First-principles data

Formula, Symmetry, System, Functional, Remark, Result
trigonal AuIn2SnBi, P3m1, "(11-20) surface plane, 4.5-Å-thick slab", HSE06, doubtful: it includes the strain energy of another functional's geometry, surface energy 0.35 J m⁻²
Ta2Ni3Ge, P63/mmc, "(10-10) surface, 8.4 Å film", HSE12, -, density of states within about 0.2 eV of the Fermi energy 0.632 states/eV per atom
Ag7Cu3, P4mm, "(110) surface, 6.0 Å film", PET-OMAD-S (machine-learned potential), -, surface energy 1.28 J m⁻²
tetragonal MgInAlTe4, I-4, "hafnium incorporated on the indium sublattice, 1/5 substitution", PBEsol+SOC, -, calculated max. energy gap near EF 1.212 eV; calculated occupied-unoccupied gap 0.066 eV
monoclinic PbSnSSe, P2/m, "neutral lead self-interstitial, vs. pure elements, 32 atoms/cell", LDA, -, E_form 2.84 eV
monoclinic Rh2Pt4In7Sn, Pm, -, PET-OMat-S (machine-learned potential), -, volume per atom 21.5 Å³ per atom
hexagonal MgPrGa, P-62m, -, HSE12, -, density of states within about 0.2 eV of the Fermi energy 0.099 states/eV per atom; spin polarization around the Fermi energy 20.34 %; maximum site-projected spin moment 2.016 Bohr magnetons
monoclinic In4GaAl3N8, Cm, "neutral nitrogen-site vacancy (site 6 of 8), 32-site supercell", r2SCAN+rVV10, doubtful, net spin magnetization integrated over the cell 0.250 Bohr magnetons; maximum site-projected spin moment 0.028 Bohr magnetons
hafnium(III) nitride (HfN), -, "(11-20)-oriented film, thickness of about 8 Å, with substitution of the outermost Hf by Ti", HSE12, -, work function Φ 3.30 eV
tetragonal ZrPd6Zn, P4/mmm, "neutral palladium-site vacancy (site 2 of 2), 32-site supercell", HSE06, -, density of states within about 0.4 eV of the Fermi energy 0.330 states/eV per atom
orthorhombic Mg2Zn3S5, Imm2, "(100) surface plane, 3.9-Å-thick slab", HISS, -, conduction band minimum below the vacuum level 2.77 eV
orthorhombic Pd4Ni2Ge2Si, Amm2, -, HSE06, -, density of states within about 0.4 eV of the Fermi energy 0.200 states/eV per atom
orthorhombic In3GaP2As2, Fmm2, -, HSE06, -, calculated max. energy gap near EF 1.002 eV; calculated occupied-unoccupied gap 1.002 eV
Au7Ag2In2, C2/m, -, PET-OMAD-S (machine-learned potential), -, ΔHf -0.05 eV/atom
cubic V2W, Fd-3m, "molybdenum incorporated on the vanadium sublattice, 1/16 substitution", HSE06, -, substitution energy E_sub 0.72 eV
trigonal MgV2O4, P3m1, "titanium incorporated on the vanadium sublattice (site 6 of 6), 1/12 substitution", PBEsol, -, substitution energy E_sub -1.83 eV